First-principles data

Ca3Mo2O7 (space group Cc, #9) by r²SCAN+U → net spin moment 0.00 Bohr magnetons per atom